First-principles data

Task: estimate the r2SCAN+U result for PbFe2TeO6 in Cmc21.
Answer: largest altermagnetic band splitting 0.07 eV, average altermagnetic spin splitting 0.014 eV and energy by which the lowest altermagnetic ordering is favored over its best non-AM competitor 4.4 meV per magnetic atom

Task: estimate the r2SCAN result for CuF2·2H2O in Pna2_1.
Answer: largest altermagnetic band splitting 0.05 eV, average altermagnetic spin splitting 0.007 eV and energy by which the lowest altermagnetic ordering is favored over its best non-AM competitor 0.5 meV per magnetic atom

Task: estimate the r2SCAN+U result for iseite (Mo3Mn2O8).
Answer: largest altermagnetic band splitting 0.10 eV and energy by which the lowest altermagnetic ordering is favored over its best non-AM competitor 0.0 meV per magnetic atom

Task: estimate the r2SCAN+U result for brownmillerite dicalcium ferrite.
Answer: largest altermagnetic band splitting 0.03 eV, average altermagnetic spin splitting 0.007 eV and energy by which the lowest altermagnetic ordering is favored over its best non-AM competitor 44.4 meV per magnetic atom

Task: estimate the r2SCAN+U result for Fe2TiO5 in Cc.
Answer: largest altermagnetic band splitting 0.21 eV, average altermagnetic spin splitting 0.055 eV and energy by which the lowest altermagnetic ordering is favored over its best non-AM competitor 31.5 meV per magnetic atom

Q: What does r2SCAN+U+rVV10 give for BeCuO2 in P4_2/mmc?
A: The largest altermagnetic band splitting is 0.87 eV, the average altermagnetic spin splitting is 0.244 eV and the energy by which the lowest altermagnetic ordering is favored over its best non-AM competitor is 2.5 meV per magnetic atom.

Task: estimate the r2SCAN+U result for CoCuNa2F7 in C2/c.
Answer: largest altermagnetic band splitting 0.35 eV, average altermagnetic spin splitting 0.136 eV and energy by which the lowest altermagnetic ordering is favored over its best non-AM competitor 14.7 meV per magnetic atom

Q: What does r2SCAN+U give for LiNbO3-type nickel titanate?
A: The largest altermagnetic band splitting is 0.23 eV, the average altermagnetic spin splitting is 0.033 eV and the energy by which the lowest altermagnetic ordering is favored over its best non-AM competitor is 2.5 meV per magnetic atom.

Task: estimate the r2SCAN+U result for V4SrO9 in P4/n.
Answer: largest altermagnetic band splitting 0.07 eV, average altermagnetic spin splitting 0.024 eV and energy by which the lowest altermagnetic ordering is favored over its best non-AM competitor -0.1 meV per magnetic atom

Task: estimate the r2SCAN+U result for nickel selenite in Pnma.
Answer: largest altermagnetic band splitting 0.16 eV, average altermagnetic spin splitting 0.025 eV and energy by which the lowest altermagnetic ordering is favored over its best non-AM competitor 3.0 meV per magnetic atom

Q: What does r2SCAN+U give for V3O4 in I41md?
A: The largest altermagnetic band splitting is 0.15 eV, the average altermagnetic spin splitting is 0.034 eV and the energy by which the lowest altermagnetic ordering is favored over its best non-AM competitor is 0.7 meV per magnetic atom.

Q: What does r2SCAN give for InFeTeO6 in P-42_1m?
A: The largest altermagnetic band splitting is 0.54 eV, the average altermagnetic spin splitting is 0.105 eV and the energy by which the lowest altermagnetic ordering is favored over its best non-AM competitor is 0.0 meV per magnetic atom.

Task: estimate the r2SCAN result for Mo2BO3F3 in R32.
Answer: largest altermagnetic band splitting 0.07 eV, average altermagnetic spin splitting 0.016 eV and energy by which the lowest altermagnetic ordering is favored over its best non-AM competitor 10.0 meV per magnetic atom

Task: estimate the r2SCAN+U result for copper pyrovanadate in Fdd2.
Answer: largest altermagnetic band splitting 0.10 eV, average altermagnetic spin splitting 0.017 eV and energy by which the lowest altermagnetic ordering is favored over its best non-AM competitor 0.5 meV per magnetic atom

Task: estimate the r2SCAN result for Na2CuNiF6 in P21/c.
Answer: largest altermagnetic band splitting 0.14 eV, average altermagnetic spin splitting 0.017 eV and energy by which the lowest altermagnetic ordering is favored over its best non-AM competitor 2.0 meV per magnetic atom

Q: What does r2SCAN+U give for C-type iron(III) metaphosphate?
A: The largest altermagnetic band splitting is 0.06 eV, the average altermagnetic spin splitting is 0.007 eV and the energy by which the lowest altermagnetic ordering is favored over its best non-AM competitor is 0.6 meV per magnetic atom.